[r²SCAN+U] Ba1 Co1 La8 O26 Si6 (P3, No. 143), point defect B_i (remark: with the framework broken): binding energy of one added B atom = -1.96 eV
[r²SCAN] Ni1 Pd1 Si2 (P21/m, No. 11), point defect B_i: binding energy of one added B atom = -1.41 eV, volume that one added B atom takes up = 9.2 Å³, change of the cell's net moment with one B atom added = 0.00 μB
[r²SCAN] Fe4 Mn1 Si3 (Amm2, No. 38), point defect B_i: binding energy of one added B atom = 0.29 eV, volume that one added B atom takes up = -3.0 Å³, change of the cell's net moment with one B atom added = -5.32 μB
[r²SCAN] Hf2 Ni4 Si4 Zr1 (Immm, No. 71), point defect B_i: binding energy of one added B atom = -1.67 eV, volume that one added B atom takes up = 7.5 Å³, change of the cell's net moment with one B atom added = 0.00 μB
[r²SCAN] keatite (SiO2), point defect B_i (remark: with the framework broken): binding energy of one added B atom = -3.68 eV
[r²SCAN] Ni1 Pt1 Si2 (P21/m, No. 11), point defect B_i: binding energy of one added B atom = -1.72 eV, volume that one added B atom takes up = 8.5 Å³, change of the cell's net moment with one B atom added = 0.00 μB
[r²SCAN] HfTaN (P4/nmm), interstitial B: binding energy of one added B atom = -0.74 eV, volume that one added B atom takes up = 7.5 Å³, change of the cell's net moment with one B atom added = 0.00 μB
[r²SCAN] Al1 Fe5 Si4 (P4/mmm, No. 123), point defect B_i: binding energy of one added B atom = -2.64 eV, volume that one added B atom takes up = 10.6 Å³, change of the cell's net moment with one B atom added = 0.00 μB
[r²SCAN] Sr2AuGe2 (C2/m), interstitial B (remark: with the framework broken): binding energy of one added B atom = -0.92 eV
[r²SCAN] Co1 Fe2 Sn1 (F-43m, No. 216), point defect B_i: binding energy of one added B atom = -1.39 eV, volume that one added B atom takes up = 8.4 Å³, change of the cell's net moment with one B atom added = -0.67 μB
[r²SCAN] B2 Fe5 Ge1 (I4/mcm, No. 140), point defect B_i: binding energy of one added B atom = -1.50 eV, volume that one added B atom takes up = 5.4 Å³, change of the cell's net moment with one B atom added = -1.12 μB
[r²SCAN] Mg4 Pd1 Y1 (Pmma, No. 51), point defect B_i: binding energy of one added B atom = -0.82 eV, volume that one added B atom takes up = 6.2 Å³, change of the cell's net moment with one B atom added = 0.00 μB
[r²SCAN] NdNi4Si (Cmmm), interstitial B (remark: 4f moments left out): binding energy of one added B atom = -0.96 eV, volume that one added B atom takes up = 12.2 Å³, change of the cell's net moment with one B atom added = 0.00 μB
[r²SCAN] rock-salt CdS (Fm-3m), interstitial B (remark: may include the filling of a band): binding energy of one added B atom = -2.78 eV
[r²SCAN] Ge3 Ta5 (I4/mcm, No. 140), point defect B_i: binding energy of one added B atom = -0.95 eV, volume that one added B atom takes up = 7.8 Å³, change of the cell's net moment with one B atom added = 0.00 μB
[r²SCAN+rVV10] AgCu2SbTe4 (I-42m), interstitial B: binding energy of one added B atom = -1.90 eV, volume that one added B atom takes up = 6.0 Å³, change of the cell's net moment with one B atom added = 0.00 μB